Calculated properties

formula  space group  system  functional  remark  result
NH2-terminated α-cristobalite SiO2(101) at 4.9 NH2 nm⁻²  -  etch step (*O)3SiF + HF(g) + HF(g) → (*O)2SiF2 + *OH + HF(g) (HF breaking the Si-O back bond, with a second HF as the proton's relay), A_cell = 1.63 nm²  rev-vdW-DF2//r²SCAN+rVV10  not checked against measurements; a better way to the gas may need less; the surface is metastable, as it has a lower form  energy required to desorb the volatile reaction product 0.57 eV
rhombohedral Bi2Te3  R-3m  interstitial Co  r²SCAN+rVV10  -  Bader charge of the Co atom in charge state +2 0.46 e; Bader charge of the Co atom in charge state +1 0.42 e
N_O near the a-Al2O3/a-InGa3Zn2O8 interface  -  5.2 Å deep in the a-Al2O3 layer measured from interface 1, bonded to 4 Al  HSE06 hybrid DFT  one site in one model; a metastable level; includes a wider rearrangement of the stack; not converged with the cell's size; this method missed its lab check  (+5/+4) charge transition level above the a-InGa3Zn2O8 VBM 2.14 eV; depth of the (+5/+4) defect level below the conduction band edge of amorphous InGa3Zn2O8 0.72 eV; (+5/+4) charge transition level above the a-Al2O3 VBM 1.79 eV; depth of the (+5/+4) defect level below the conduction band edge of amorphous Al2O3 3.65 eV; (+4/+3) charge transition level above the a-InGa3Zn2O8 VBM 1.06 eV; depth of the (+4/+3) defect level below the conduction band edge of amorphous InGa3Zn2O8 1.80 eV
α-Al2O3  R-3c  Ca on Al's site next to Hf on Al's site, charge +1, spin 1/2, about C1 symmetry, nucleus: Hf with 6 O at 2.00 to 2.07 Å, part of the defect, 5.35 Å from the atom with the most spin  r²SCAN on HSE06 geometries  -  Voronoi atomic spin population ρ 0.000 electrons
hydroxylated m-HfO2(001) (7.6 μ-OH per nm²)  -  band of the antisymmetric Hf-O stretch of OH bonded to two Hf (one mode per cell) at the reacting site after the step O-H* + O-MoO2Cl* → (O)2MoO2* + HCl (earlier: MoO2Cl2 binds at O-H and loses Cl as HCl), 1.1 nm² per periodic cell  r²SCAN+rVV10  the product may have lower forms; less sure, as it couples to atoms that were held  band composition (share of the assigned motion) 79 %
gaseous styrene  -  -  binary-encounter-Bethe (BEB) theory on G0W0 levels//ωB97X-D3(BJ)  not checked against measurements  total ionisation cross section σ_ion for 70 eV electrons 19.2 Å²; total ionisation cross section σ_ion for 100 eV electrons 18.6 Å²; total ionisation cross section σ_ion for 200 eV electrons 14.6 Å²; total ionisation cross section σ_ion for 500 eV electrons 8.47 Å²; total ionisation cross section σ_ion for 1000 eV electrons 5.11 Å²
beta-Si3N4  P63/m  P on Si's site next to P on Si's site, net spin 0 μB at charge 0 and 1 μB at charge -1  HSE06 hybrid DFT  it has rearranged away from the named sites; one charge is never the lowest (negative U)  offset ΔQ of the potential energy curve minima for charge states 0 and -1 2.82 amu^½ Å; largest atom displacement on changing charge state, 0/-1 0.42 Å
AlCp adsorbed on Al-terminated Ni2Al3(10-11)  -  -  optB88-vdW//rev-vdW-DF2  the same calculation in rev-vdW-DF2 missed its lab check on binding energies  free energy of adsorption with harmonic vibrational contributions at 200 °C and 10 Pa -0.50 eV; free energy of adsorption with harmonic vibrational contributions at 300 °C and 10 Pa -0.26 eV; free energy of adsorption with harmonic vibrational contributions at 400 °C and 10 Pa -0.03 eV
GaSb  F-43m  in tension along [211], other stresses relaxed  r2SCAN meta-GGA  -  relative change in volume ΔV/V_0 under 15% tensile strain 9.0 %; relative change in volume ΔV/V_0 under 17.5% tensile strain 10.5 %; relative change in volume ΔV/V_0 under 19.1% tensile strain 11.7 %; relative change in volume ΔV/V_0 under 20% tensile strain 12.4 %; relative change in volume ΔV/V_0 under 21.2% tensile strain 13.1 %; relative change in volume ΔV/V_0 under 22.5% tensile strain 14.4 %
clean (111) surface of iridium  -  C atom (in C7H9Ru; bonded to 2 H and 2 C) of the adsorbed product of the step Ru(EtCp)2 → Ru(EtCp)* + EtCp*, coverage 0.98 × 10¹⁴ cm⁻²  PBEsol ΔSCF on r²SCAN+rVV10 geometries  not checked against measurements; the product may have lower forms  core-level C 1s binding-energy shift (relative to C bonded to 2 H and 2 C in gaseous Ru(EtCp)2, after adding the adsorbate-free surface's work function) -0.04 eV
clean GaN(10-10)  -  O atom (bonded to H and C, and to Ga of the surface) of intact adsorbed MeOH, coverage 1.01 × 10¹⁴ cm⁻²  r²SCAN ΔSCF on r²SCAN+rVV10 geometries  not checked against measurements; at best metastable, as a reacted form is lower  O 1s core-level shift (CLS) with respect to O bonded to H and C in gas-phase MeOH 0.38 eV; initial-state part of the O 1s shift (relative to O bonded to H and C in gaseous MeOH) 2.67 eV; final-state (screening) part of the O 1s shift (relative to O bonded to H and C in gaseous MeOH) -2.29 eV
O-vacancy defect near the HfO2(100) (orthorhombic)/Al2O3 (amorphous) interface  -  2.1 Å into orthorhombic HfO2 from interface 2, site bonded to 3 Hf  TASK  one site in one model; the same calculation in HSE06 missed its lab check  effective correlation energy U (negative for negative-U behavior), charge state +1 0.51 eV; effective correlation energy U (negative for negative-U behavior), charge state 0 1.39 eV; effective correlation energy U (negative for negative-U behavior), charge state -1 -0.20 eV